Calculated properties

r2SCAN+rVV10 run on α-cristobalite SiO2(101) with 4.9 single silanols per nm², reaction O-H* + SiH3(NiPr2) → O-SiH3* + HNiPr2 (first ligand exchange), 1.63 nm² cell finished: d_Si-O (new bond, final state) = 1.63 Å
transition-state theory on optB88-vdW//r2SCAN+rVV10 run on clean W(110) surface, reaction CHO2* → CHO* + O* at a full inhibitor layer of HCOOH (bound by HCOOH → CHO2* + ½ H2; 7.4 per nm²), 1.48 nm² cell (remark: r2SCAN+rVV10 missed its lab check on layers' densities and losses; a higher saddle may lie on the way; with estimated vibrations) finished: log10 k_fwd (k_fwd in s⁻¹) at 250 °C = -2.6
ωB97M-V//PBE0-D3(BJ) run on gas-phase reaction [Ir(CO)4]2 → 2 Ir(CO)4 (remark: not checked against measurements; the dimer is a loose pair) finished: dissociation enthalpy (T = 298 K) = 188.3 kJ/mol, ΔrG (298 K, 1 bar) = 130 kJ/mol, ΔrG (500 K, 1 bar) = 88 kJ/mol, ΔrG (700 K, 1 bar) = 45 kJ/mol
transition-state theory on optB88-vdW//r2SCAN+rVV10 (no better than guessing on published processes) run on clean TiN(100) vs. amorphous Si3N4 (4.3 NH2/nm², 4.3 NH/nm²), initial uptake of RuO4 after the inhibitor butylamine (100 Pa; a full layer wherever it stays), precursor at 10 Pa (remark: r2SCAN+rVV10 missed its lab check on sticking probabilities; first steps on ideal surfaces, not a film's selectivity; one patch of a glass that a learned potential made; the limits are for a further step that takes 1 s or no time; the slab has a lower form; this approach missed its lab check on selectivity; uptake on Si3N4 may be too low; uptake on TiN(100) is rough) finished: lower bound on log₁₀(r_TiN(100)/r_Si3N4) at 350 °C = 6.7, upper limit of log10 of the uptake rate on TiN(100) over that on Si3N4 at 350 °C = 8.4
optB88-vdW//r2SCAN+rVV10 run on clean Ru(0001) surface, (cyclopentadienyl)tris(dimethylamido)hafnium adsorbed on a full inhibitor layer of ethanethiol (bound by EtSH → C2H5S* + ½ H2; 6.3 per nm²), less one molecule per cell,, 1.57 nm² cell (remark: not checked against measurements) finished: adsorption energy for molecular (undissociated) adsorption, negative if favorable = -0.85 eV
LAK on r2SCAN geometries run on low-density non-crystalline InGaZnO4 (mass density 5.53 g/cm³), O atom (bonded to 3 In; 3.74 Å from the defect) at interstitial H (charge -1; as a hydroxyl; nearest metals Zn at 2.3 Å, In at 2.5 Å, In at 2.6 Å, In at 3.0 Å and Ga at 3.5 Å) (remark: such values missed their lab check; a learned potential made the glass; metals trap two of the electrons, and in HSE06 such forms are almost never as stable as charge +1; includes a lasting rearrangement of the glass) finished: nuclear quadrupole coupling constant C_Q of ¹⁷O = 4.22 MHz
rev-vdW-DF2//r2SCAN+rVV10 run on Si(100)-(2×1):H with one H on each dimer atom, etch step (*Si)2(*SiH)SiH + F2(g) → (*Si)2SiHF + *SiHF (F2 breaking the Si-Si dimer bond; doped with P; P in place of a subsurface Si, two bonds from the site), 1.18 nm² cell (remark: not checked against measurements) finished: reaction energy from the separated reactants to the product = -7.33 eV
ωB97X-D3(BJ) run on gaseous CFBr2, name: dibromofluoromethyl radical finished: Hirshfeld partial charge on carbon = 0.01 e, Hirshfeld partial charge on fluorine = -0.06 e, Hirshfeld charge per Br atom = 0.02 e, Hirshfeld spin population ρ_spin(C) = 0.62, Hirshfeld spin population ρ_spin(F) = 0.10, Hirshfeld spin population on each Br atom = 0.14